Calculated properties

Sn impurity in ScAl (Pm-3m, No. 221) (chemical-potential range limited by precipitation of the pure elements or by vacancies forming spontaneously, without other compounds as competing phases) was studied in RPBE on r2SCAN geometries (remark: the same calculation in r2SCAN missed its lab check; this route is in doubt), where its equilibrium activation energy for diffusion by the Al vacancy mechanism, relative to its most stable site (Sc-rich limit) equals 2.58 eV and its equilibrium activation energy Q for diffusion via Al vacancies in the Al-rich limit, measured from its lowest-energy site equals 3.45 eV.

Within r2SCAN meta-GGA, Hf impurity in OsAl (Pm-3m, No. 221) (chemical-potential range limited by precipitation of the pure elements or by vacancies forming spontaneously, without other compounds as competing phases) (remark: this method missed its lab check) is found to have an equilibrium activation energy for diffusion by the Al vacancy mechanism, relative to its most stable site (Os-rich limit) of 6.53 eV and an equilibrium activation energy Q for diffusion via Al vacancies in the Al-rich limit, measured from its lowest-energy site of 7.78 eV.

Ga impurity in PtAl2 (Fm-3m, No. 225) (chemical-potential range limited by precipitation of the pure elements or by vacancies forming spontaneously, without other compounds as competing phases) was studied in PBEsol on r2SCAN geometries (remark: the same calculation in r2SCAN missed its lab check), where its equilibrium activation energy for diffusion by the Al vacancy mechanism, relative to its most stable site (Pt-rich limit) equals 2.10 eV and its equilibrium activation energy Q for diffusion via Al vacancies in the Al-rich limit, measured from its lowest-energy site equals 4.28 eV.

La impurity in NiAl (Pm-3m, No. 221) (chemical-potential range limited by precipitation of the pure elements or by vacancies forming spontaneously, without other compounds as competing phases) was studied in r2SCAN meta-GGA (remark: this method missed its lab check; this route is in doubt), where its equilibrium activation energy for diffusion by the Al vacancy mechanism, relative to its most stable site (Ni-rich limit) equals 2.24 eV and its equilibrium activation energy Q for diffusion via Al vacancies in the Al-rich limit, measured from its lowest-energy site equals 3.29 eV.

Cu impurity in NbAl3 (I4/mmm, No. 139) (chemical-potential range limited by precipitation of the pure elements or by vacancies forming spontaneously, without other compounds as competing phases) was studied in r2SCAN meta-GGA (remark: this method missed its lab check), where its equilibrium activation energy for diffusion by the Al vacancy mechanism, relative to its most stable site (Nb-rich limit) equals 3.50 eV and its equilibrium activation energy Q for diffusion via Al vacancies in the Al-rich limit, measured from its lowest-energy site equals 4.23 eV.